Computed values

LDA on r2SCAN+rVV10 geometries run on suspended 5-cation-layer-thick membrane cut parallel to the (011) plane of polar orthorhombic HfO₂ (Pmn2_1), indexed using lattice parameters 3.4, 5.1 and 3.8 Å, applied biaxial strain of +1.5%, nothing adsorbed (remark: not checked against measurements; includes the effect of the field from its faces' net charge) finished: slab excess energy over the equally strained bulk, divided by the combined area of both faces = 1.395 J/m², energy relative to the unstrained bulk monoclinic (P21/c) phase = 521.9 meV per cation
PBEsol on r2SCAN+rVV10 geometries run on a free-standing (101) film of 8 cation layers cut from polar orthorhombic (Pca21) Hf0.5Zr0.5O2, polar axis c, Hf and Zr in alternate planes, with 1 H2O taken up on each face per 37 Å² cell (remark: not checked against measurements; includes the effect of the field from its faces' net charge; it may have no barrier to the lower form; only metastable) finished: slab energy in excess of the bulk crystal and free H₂O at 0 K, divided by the total area of both surfaces = 0.869 J/m², relative energy ΔE taking the bulk m-phase (P21/c) and isolated H₂O at 0 K as zero = 304.7 meV per cation
PBEsol on r2SCAN+rVV10 geometries run on Pca2_1 ZrO₂ (001) slab in vacuum (6 cation layers), polar axis c, with 1 × (3 O replaced by 2 N) on each face per 27 Å² cell, faces named by its polarization as cut (remark: not checked against measurements; the film left that phase as it relaxed, and what it became depends on the search) finished: excess energy normalised to surface area, averaged over both sides, taking the crystal and free NH₃ and H₂O at 0 K as zero = 4.372 J/m², ΔE vs. bulk m-phase (P21/c) and free NH₃ and H₂O at 0 K = 1266.3 meV per cation, vacuum level offset ΔE_vac (positive polar face minus negative polar face) = 0.47 eV